Calculated properties

Q: What does WC give for Sr2CuO3 (distrontium cuprate) (Immm)?
A: The density of states within about 0.4 eV of the Fermi level is 0.123 states/eV per atom.